HSE06 on r²SCAN geometries gives an O atom (of a hydroxyl; neighbours Zn at 1.97 Å (which has 4 O), Ga at 2.21 Å (5 O), In at 2.25 Å (6 O); H at 0.968 Å; 0.97 Å from the defect) at interstitial H (charge +1; as a hydroxyl; nearest metals Zn at 2.5 Å, Ga at 2.7 Å, In at 2.8 Å, Zn at 2.9 Å and Zn at 3.0 Å) in a-InGaZnO4 at a low density of 5.53 g/cm³ (remark: such values missed their lab check; a learned potential made the glass) a ¹⁷O quadrupole coupling C_Q (eQV_zz/h) of -6.70 MHz and an electric-field-gradient (EFG) asymmetry η of 0.29.